Within transition-state theory on rev-vdW-DF2//r²SCAN+rVV10, the reaction Ru(tmm)(CO)3 → Ru(tmm)(CO)2* + CO* (Ru(tmm)(CO)3 = tricarbonyl(trimethylenemethane)ruthenium) at a full inhibitor layer of octylphosphonic acid (bound by OctPO3H2 → PC8H18O3* + ½ H2; 5.4 per nm²), less one molecule per cell, on bare Cu(111) slab (1.48 nm² cell, gas at 10 Pa) (remark: not checked against measurements; a structure isn't fully relaxed; a surface atom is drawn up, over an unknown barrier; from a constrained structure, not a true saddle; the final products' energy is unknown; the inhibitors move aside, over an unknown barrier; the reference layer relaxed to a lower form; with estimated vibrations) is found to have a common logarithm of the net per-site reaction rate in s⁻¹ at 150 °C, competition from other reactions ignored of -44.9, a common logarithm of the net per-site reaction rate in s⁻¹ at 250 °C, competition from other reactions ignored of -36.5 and a common logarithm of the net per-site reaction rate in s⁻¹ at 350 °C, competition from other reactions ignored of -30.8.